DFT results

| Formula | Symmetry | Method | Calculated band gap Eg [eV] |
|---|---|---|---|
| Mg3Zn5S7Se | P3m1 | r²SCAN+SOC | 2.21 |
| orthorhombic ordered GaP0.2Sb0.8 | Imm2 | PBEsol+D3(BJ) | 0.00 |